{"compound": "HfZr4N5", "space_group": "I4/m", "system": "(310) surface", "method": "r2SCAN meta-GGA", "work function [eV]": 2.1}
{"compound": "TiFe2Si (110) surface", "space_group": "Fm-3m, no. 225", "system": "treated as non-magnetic", "method": "r²SCAN+rVV10", "work function [eV]": 4.5}